Calculated properties

| compound | space group | case | functional | remark | result |
|---|---|---|---|---|---|
| baddeleyite (ZrO2) | - | Mn at the Zr position, net spin 1 μB at charge +2 and 2 μB at charge +1 | DFT (r2SCAN) | the spin is unsure; may be a broken-symmetry spin state; one charge would lose its carrier to a band; such values missed their lab check | effective harmonic phonon energy of the q = +2 potential energy curve in the +2/+1 configuration coordinate diagram 29 meV; relaxation energy in charge state +1, from the equilibrium geometry of charge state +2 0.68 eV; Huang–Rhys factor S for relaxation in charge state +1 from the geometry of charge state +2 15; effective harmonic phonon energy of the q = +1 potential energy curve in the +2/+1 configuration coordinate diagram 34 meV; PL FWHM (0 K, electron capture, initial charge +2) 0.44 eV |
| monoclinic ZnGaInO4 | P2/m, No. 10 | Sn–vacancy complex (Sn_Ga–V_Zn), with its cations ordered, net spin 1 μB at charge 0 and 0 μB at charge -1 | DFT (r2SCAN) | one charge is never the lowest (negative U); such values missed their lab check | effective harmonic phonon energy of the q = 0 potential energy curve in the 0/-1 configuration coordinate diagram 31 meV; relaxation energy in charge state -1, from the equilibrium geometry of charge state 0 0.41 eV; Huang–Rhys factor S for relaxation in charge state -1 from the geometry of charge state 0 7.8; effective harmonic phonon energy of the q = -1 potential energy curve in the 0/-1 configuration coordinate diagram 37 meV; PL FWHM (0 K, electron capture, initial charge 0) 0.37 eV |